Computed values

| compound | space group | functional | remark | result |
|---|---|---|---|---|
| Y3ZnIn2 | P4/mmm | r2SCAN meta-GGA | the crystal is unstable | negative of the reaction energy for H2 uptake 2.32 eV per molecule |
| Sc2Ni2Sn | Cmmm | r2SCAN meta-GGA | the crystal is unstable | negative of the reaction energy for H2 uptake 1.75 eV per molecule |
| Zr4Ir | P-421c | r2SCAN meta-GGA | the crystal is unstable | negative of the reaction energy for H2 uptake 2.88 eV per molecule |
| Ti3MoRh | Cmcm | r2SCAN meta-GGA | the crystal is unstable | negative of the reaction energy for H2 uptake 1.71 eV per molecule |
| Sc6MnSb2 | P-62m | r2SCAN meta-GGA | - | negative of the reaction energy for H2 uptake 2.11 eV per molecule; first-step gravimetric H2 capacity 0.53 % |
| CaZr2Ir2 | I4/mmm | r2SCAN meta-GGA | - | negative of the reaction energy for H2 uptake 2.03 eV per molecule; first-step gravimetric H2 capacity 0.33 % |
| Zr5Ir3 | P63/mcm | r2SCAN meta-GGA | the crystal is unstable | negative of the reaction energy for H2 uptake 1.56 eV per molecule |
| Mn5Si3-type Zr5Si3 | P63/mcm | r2SCAN meta-GGA | the crystal is unstable | negative of the reaction energy for H2 uptake 2.10 eV per molecule |
| Zr2Ga | I4/mcm | r2SCAN meta-GGA | - | negative of the reaction energy for H2 uptake 1.82 eV per molecule; first-step gravimetric H2 capacity 0.40 % |
| MgZr2Ag | P4/mmm | r2SCAN meta-GGA | the crystal is unstable | negative of the reaction energy for H2 uptake 2.51 eV per molecule |
| TaNb5 | Cmmm | r2SCAN meta-GGA | - | negative of the reaction energy for H2 uptake 1.22 eV per molecule; first-step gravimetric H2 capacity 0.53 % |